r2SCAN+rVV10 gives Si(111) slab with I surface coverage of 1.3 atoms per square nanometre, built from the bare (2×2) surface with adatoms and rest atoms (1.53 nm^2 surface supercell) (remark: a rebuilt layer, which a real surface needn't reach; from a provisional projection) a mean I-Si ICOHP for added I bonded to 1 Si of -5.11 eV and a ⟨ICOBI⟩(I–Si), added I, CN_Si = 1 of 0.92.